Computed values

Pt₂RhB(100) surface (Pmmn, #59), thickness t = 6.9 Å by r2SCAN -> surface energy 2.2 J/m²
monoclinic Co₂NiSe₄(001) surface, thickness t = 15.8 Å by r2SCAN -> surface energy 1.3 J/m²
Zr₂Ge(100) surface (I4/mmm, #139), thickness t = 3.9 Å by PET-OMat-S (machine-learned potential) -> surface energy 1.6 J/m²
CsSrBr3 (R-3), (11-20) surface, 8.1 Å film by HSE06 -> surface energy 0.1 J/m²
Zn₃Cu₂Ta(110) surface (P4/mmm, #123), thickness t = 6.0 Å by PET-MAD-S 1.6 (machine-learned potential) -> surface energy 1.8 J/m²
In₅NP₂Sb₂(112̄0) surface (R3m, #160), thickness t = 6.3 Å by PET-OMat-S (machine-learned potential) (remark: doubtful: the cells may differ in a second way, such as a distortion that only some of them made, so their differences needn't come from the stated change) -> surface energy 0.3 J/m²
MgZrNi2 (Fm-3m), (110) surface, 6.6 Å film by PBEsol -> surface energy 1.7 J/m²
Ga₃NiIr₂Ti₃(101̄0) surface (P6̄2m, #189), thickness t = 18.4 Å by vdW-DF-cx (remark: doubtful: it includes the strain energy of another functional's geometry) -> surface energy 2.8 J/m²
Al₂Cu₄TiSc(110) surface (I4₁/amd, #141), thickness t = 10.7 Å by LDA (remark: doubtful: it includes the strain energy of another functional's geometry) -> surface energy 2.2 J/m²
Ba₂CdAsBi(100) surface (Cmc2₁, #36), thickness t = 7.1 Å by HSE06 -> surface energy 0.6 J/m²
Pd₃Sc₂Y(110) surface (P4/mmm, #123), thickness t = 4.7 Å by PET-OMAD-S (machine-learned potential) -> surface energy 1.1 J/m²
rutile stannic oxide(101) surface, thickness t = 10.7 Å by rigid-ion Morse (force field) -> surface energy 2.0 J/m²
digallium pentatelluride(101) surface (I4/m, #87), thickness t = 20.6 Å by LDA (remark: doubtful: it includes the strain energy of another functional's geometry) -> surface energy 0.4 J/m²
AlIn₃N₃P(112̄0) surface (P3m1, #156), thickness t = 5.3 Å by r2SCAN -> surface energy 0.9 J/m²
HfKO₃(001) surface (C2/c, #15), thickness t = 8.3 Å by HSE06 (remark: doubtful: it includes the strain energy of another functional's geometry) -> surface energy 1.0 J/m²
Sc4Cu2ZnAl (R-3m), (11-20) surface, 9.3 Å film by HSE06 (remark: doubtful: it includes the strain energy of another functional's geometry) -> surface energy 1.4 J/m²